Calculated properties

According to DFT-PBE, wurtzite AlP(10-10) (13.5 Å slab) has a calculated direct gap Eg,dir of 1.939 eV. Experiment gives bulk AlP (zincblende, F-43m) a smallest direct gap of 3.62 eV (298 K). According to SCAN, a vanadium atom occupying a molybdenum lattice site (site 1 of 3) in C7Mo6W in P-6m2 (dopant: V, 5.56%) has a density of states N(E) averaged over approximately EF ± 0.4 eV of 0.231 states/eV per atom. According to DFT-PBEsol, D019 YAl3 in P63/mmc has a length of lattice vector a of 6.232 Å, a cell parameter along the c axis of 4.559 Å, a crystal density of 3.679 g cm⁻³, an average nearest-neighbour interatomic distance of 2.832 Å and a mean bond length at the Y site for 12-fold coordination of 3.078 Å. Experiment gives it a = 6.276, c = 4.582 Å (Ni3Sn type, single crystal, X-ray diffraction). Experiment gives YAl3 (phase not stated) a density of 3.613 g/cm³ (X-ray density). According to DFT-PBEsol, O4TiV in Cmmm has a density of states N(E) averaged over approximately EF ± 0.2 eV of 0.486 states/eV per atom, an electron spin polarization in an energy window around EF of 99.56 % and a max. atomic spin moment ms of 0.924 Bohr magnetons.